Relaxed structures from a DFT study of the gas-phase protolysis WCl3F2 + HF → WCl2F3 + HCl

They can include metastable forms and fragments. Learned potentials proposed many of the starting structures.

The reactants' complex (3 Cl, 3 F, 1 H and 1 W atoms, doublet), relaxed in ωB97X-D3(BJ):
8
pbc="F F F"
W 0.072 -0.055 -0.486
Cl 0.504 -1.227 -2.328
Cl 0.179 -1.886 0.99
Cl -0.115 1.951 -1.568
F 1.753 0.395 0.079
F -1.749 -0.18 -0.379
F -0.357 0.904 1.597
H -0.288 0.097 2.095
